First-principles data

Compound & Space group & Method & Calculated smallest direct gap [eV] \\
\hline
HfTe3O8 & Ia-3 & HSE & 5.23 \\